| formula | symmetry | system | method | bulk modulus K [GPa] | experimental value |
|---|---|---|---|---|---|
| monoclinic Sn7S2Se5 | C2/m | - | PET-MAD-S 1.6 (machine-learned potential) | 51 | - |
| Cu2InScO4 | P-3m1 | on the lattice of Cu2InAlO4 | r2SCAN+D3(BJ) | 223 | - |
| trigonal GeC | P3m1 | - | DFT (LDA) | 198 | - |
| CaSi2 | P4132 | - | DFT-r2SCAN | 69 | - |
| Si | Pm-3m | - | DFT-PBE | 101 | Si (Fd-3m): bulk modulus = 99 GPa (experimental reference value) |
| tetragonal SrAl2HfO6 (strontium aluminum hafnium oxide) | P4/mmm | - | DFT-PBE | 194 | - |
| rhombohedral MgAl2S2Se2 | R-3m | - | MACE-MPA-0+D3(BJ) (machine-learned potential) | 52 | - |
| rhombohedral InSnPBr | R3m | - | optB88-vdW | 29 | - |